First-principles data

compound & symmetry & case & method & result \\
\hline
beta-Nb2C & - & - & WC & DOS within ~0.2 eV of E_F 0.445 states/eV per atom \\
Ir-Ag-Cu compound Ir3Ag2Cu2 & I4mm, No. 107 & - & v2-sregTM & DOS within ~0.2 eV of E_F 0.702 states/eV per atom \\
face-centered cubic Ir & - & strained +4.5% in shear between [110] and [001] & r²SCAN-L & DOS within ~0.2 eV of E_F 0.998 states/eV per atom; average electron speed at the Fermi level 7.311 10⁵ m/s; energy relative to the unstrained structure 23.10 meV per atom; τ 11.33 GPa \\
NbW2Al6 & C222 & at 6 GPa & TM & DOS within ~0.2 eV of E_F 0.744 states/eV per atom \\
B1 In3 Sb4 & R-3m, No. 166 & at a pressure of 6 GPa & SOGGA & DOS within ~0.2 eV of E_F 0.488 states/eV per atom \\
cubic Pt3Al & - & +0.8% biaxial strain parallel to (110) & DFT-HSE06 & DOS within ~0.2 eV of E_F 0.505 states/eV per atom; average electron speed at the Fermi level 5.294 10⁵ m/s; energy relative to the unstrained structure 2.161 meV per atom; direction-averaged in-plane stress σ_ip (positive for tension) 3.345 GPa \\
cesium lutetium bismuth sulfide (Cs2Lu2Bi2S) & I4/mmm, No. 139 & uniaxially strained by +2.4% along [100], zero transverse strain & DFT-r2SCAN & DOS within ~0.2 eV of E_F 0.243 states/eV per atom; energy relative to the unstrained structure 4.979 meV per atom; uniaxial stress σ (positive in tension) 1.868 GPa \\
YB6 & Pm-3m & +2% biaxial strain in the (110) plane & MVS & DOS within ~0.2 eV of E_F 0.118 states/eV per atom \\
Ca5PdAg4 & P4/mmm & -0.5% uniaxial strain along [100] & r²SCAN+SOC & DOS within ~0.2 eV of E_F 0.578 states/eV per atom; energy relative to the unstrained structure 0.034 meV per atom; uniaxial stress σ (positive in tension) -0.221 GPa \\
scandium hafnium vanadium carbide (ScHf2VC4) & P2/m, No. 10 & -3% biaxial strain parallel to (010) & DFT-r2SCAN & DOS within ~0.2 eV of E_F 0.169 states/eV per atom; direction-averaged in-plane stress σ_ip (positive for tension) -17.99 GPa \\
Ir-Ru-Zn-Ga compound IrRuZnGa & F-43m, No. 216 & +1% biaxial strain parallel to (110) & DFT-PBEsol & DOS within ~0.2 eV of E_F 0.946 states/eV per atom; average electron speed at the Fermi level 4.295 10⁵ m/s; energy relative to the unstrained structure 3.137 meV per atom; direction-averaged in-plane stress σ_ip (positive for tension) 3.854 GPa \\
Ag-Au-Ni-Sn compound AgAuNiSn & P3m1, No. 156 & - & DFT-HSE06 & DOS within ~0.2 eV of E_F 0.242 states/eV per atom; average electron speed at the Fermi level 5.836 10⁵ m/s \\
Hf-Zr-Pt-Co compound HfZrPtCo & F-43m, No. 216 & - & DFT-HSE06 & DOS within ~0.2 eV of E_F 0.674 states/eV per atom; spin polarization ratio near the Fermi energy -5.11 %; Hill shear modulus 59.47 GPa; Young's modulus (Voigt–Reuss–Hill average) 158.7 GPa; C11 229.3 GPa; C12 125.1 GPa \\
As1 B1 Ga4 N4 & R3m, No. 160 & at a pressure of 1 GPa & MVS & DOS within ~0.2 eV of E_F 0.097 states/eV per atom \\
TiMoTaC3 & P3m1 & -3% uniaxial strain along [0001] & DFT-PBEsol & DOS within ~0.2 eV of E_F 0.391 states/eV per atom; energy relative to the unstrained structure 12.91 meV per atom; uniaxial stress σ (positive in tension) -13.18 GPa \\
Ti-V-Mo compound Ti2VMo2 & R-3m, No. 166 & at a pressure of 6 GPa & DFT-PBEsol & DOS within ~0.2 eV of E_F 1.226 states/eV per atom \\